Simulation summary

compound, system, functional, remark, "energy cost of removal at the easiest site found, with any ligands abstracted from the surface [eV]"
"Si(100)-p(2×2) + 5.1 HCl/nm², adsorbed on the bare buckled-dimer surface", "removal of one surface atom as SiCl2(g), cell area 1.18 nm²", r2SCAN+rVV10, "not checked against measurements; a rebuilt layer, which a real surface needn't reach; an upper bound", 3.56